r²SCAN predicts that Al₂OS₇W₂ in Imm2 has an average distance between S and its 3 nearest neighbours of 2.419 Å.
HSE06 gives Cd₂OSe in P3m1 (at 1 GPa) (remark: without LO-TO splitting) a top zone-centre optical mode of 421 cm⁻¹.
HISS gives AgAlS₂ (silver aluminum disulfide) in P3m1 (+3% biaxial strain in the (0001) plane, other dimensions held) a theoretical electronic band gap of 3.33 eV. Experimentally, unstrained AgAlS2 (chalcopyrite, I-42d) has a band gap of 3.13 eV.
HSE06 gives WAl5 in R32 (remark: without LO-TO splitting) a top zone-centre optical mode of 411 cm⁻¹.